Formula	System	Method	Remark	Result
clean copper (111) surface	reaction [C2H4]H* + RuO4 → [C2H4]ORuO2(OH)* at a full inhibitor layer of iodoethane (bound by EtI → C2H5* + I*; 2.7 per nm²), 1.48 nm² cell, gas at 10 Pa	transition-state theory on r²SCAN+rVV10	not checked against measurements; an upper limit; with estimated vibrations	log10 of the reaction probability per collision (250 °C) 0.0
the gas-phase reaction Hf(CH3O)(MeCp)2(CH3) + Si(OH)(NH2)3 → Hf(OSi(NH2)3)(CH3O)(MeCp)2 + CH4	second reactant: a molecular model of a silanol on nitride; surface modeled: silicon nitride	transition-state theory with Eckart tunneling on ωB97M-V//ωB97X-D3(BJ)	not checked against measurements	log10 of the reaction probability per collision (100 °C, high-pressure limit) -11.5; log10 of the reaction probability per collision (200 °C, high-pressure limit) -10.8; log10 of the reaction probability per collision (300 °C, high-pressure limit) -10.4; log10 of the reaction probability per collision (400 °C, high-pressure limit) -10.0